Within harmonic transition-state theory on r2SCAN+rVV10//rev-vdW-DF2, the reaction Al(C2H5)(EtCp)* → Al(C2H5)* + (EtCp)* on Al-terminated Ni2Al3(10-11) (remark: the same calculation in rev-vdW-DF2 missed its lab check on barriers; the saddle has no imaginary mode on a rigid slab; the barrier may be too low, as DFT didn't follow the whole path) is found to have a log10 of the reverse rate constant in s⁻¹ at 300 °C, per site at unit coverages of 6.6.
gaseous BCpMe2 (name: (cyclopentadienyl)dimethylborane) was studied in ωB97M-V//ωB97X-D3(BJ), where its C 2p weight in the excess-electron MO of the relaxed anion equals 73 %, its B 2p weight in the excess-electron MO of the relaxed anion equals 13 %, its H 1s weight in the excess-electron MO of the relaxed anion equals 8 %, its contribution from outside the free atoms' occupied shells to the extra electron's orbital in the optimised anion equals 5 % and its r_rms (added-electron orbital, anion at its optimized geometry) equals 2.1 angstrom.
the reaction Ru(dmbd)(CO)3* → Ru(CO)3* + dmbd* on Ru(10-15) precovered with 11.8 H per nm² (1.69 nm² cell, dmbd: 2,3-dimethylbutadiene) was studied in optB88-vdW//rev-vdW-DF2 (remark: the same calculation in rev-vdW-DF2 missed its lab check on clean surfaces' barriers; an adsorbed state may be short-lived; it may split as it lands; DFT didn't follow the whole path), where its reaction barrier measured from the adsorbed reactant equals 0.73 eV.
Within r2SCAN+rVV10, a cluster of 3 Re atoms on the clean β-Mo2N(001) surface (lowest-energy geometry found, no chemical reaction with the support) (remark: this method missed its lab check; rests on an intact structure that is metastable against reacting with the surface; the slab's magnetism may be an artefact) is found to have an island binding energy per atom with respect to well-separated adatoms (> 0 if bound) of 0.66 eV, an adatom detachment energy (one atom, final state an isolated adatom) of 1.33 eV, a formation energy per atom relative to the bulk metal of 2.17 eV and an E_b/n relative to isolated gas-phase atoms (positive = bound) of 5.78 eV.